Simulation summary

YS2 (yttrium disulfide) [C2/m], (010) surface, film thickness 8.5 Å by HSE => surface energy 0.7 J/m²
InBi2Te4 [R-3m], free-standing 2D crystal, 1-layer slab by r2SCAN+D3(BJ) => mean distance to the nearest neighbour 3.068 Å, height between the outermost atoms 11.26 Å, lattice constant a 4.348 Å